Calculated properties

Calculations on ordered Hf0.75Zr0.25O2 [P-42m] ((001) plane strained biaxially by -3.6%, remaining dimensions unchanged) with PBEsol yield an energy relative to the unstrained cell of 62.09 meV/atom and a mean in-plane stress, positive in tension of -26.89 GPa. Calculations on CdO3Ti [Imma] (in the unit cell of ZnTiO3) with LDA yield a hole mass (harmonic mean over directions) of 1.584 m_e. Calculations on PtFe [R-3m] (-3% biaxial strain in the (0001) plane) with WC (remark: not the ground state) yield a magnetic moment of 0.00 μB per atom. Experiment gives unstrained PtFe (L1_0, P4/mmm) a saturation moment per atom of 1.7 μB (approximate value, magnetometry). Calculations on Ca6ZrO8 [Fm-3m] with SevenNet-0 (machine-learned potential) yield a shear modulus (Hill average) of 58.94 GPa, a Young's modulus (Hill average) of 147.3 GPa, an elastic constant C11 of 169.8 GPa, an elastic constant C12 of 61.98 GPa, an elastic constant C44 of 62.54 GPa and a Poisson's ratio (Hill average) of 0.249. Calculations on ordered InSe0.5S0.5 [R3m] (uniaxial [0001] strain of -1.5%) with PET-OMat-S+D3(BJ) (machine-learned potential) (remark: without LO-TO splitting) yield a highest zone-center phonon of 260 cm⁻¹. With r2SCAN, we obtain for PtS2Se2W [P2/m] a density of states within about 0.2 eV of the Fermi level of 0.516 states/eV per atom. With PBEsol, we obtain for ordered GaP0.2As0.8 [R3m] a formation energy of -0.33 eV per atom. Calculations on Cl4I2Li3Na3 [P2/m] (-1.5% biaxial strain parallel to (100)) with PBEsol yield a theoretical smallest direct gap of 2.950 eV.